Calculated properties

When a Pd substitutional on Si (Pd_Si) in β-silicon nitride (charge 0, spin 1, about C1 symmetry, nucleus: Pd with 4 N at 1.88 to 2.05 Å, part of the defect and with the most spin) is calculated with PBEsol on HSE06 geometries (remark: transition-metal guests' couplings missed their lab check; the ground state is unsure; the orbital term is left out, and may be large), the ¹⁰⁵Pd axial hyperfine constant b (with A∥ = a + 2b) is 13.0 MHz.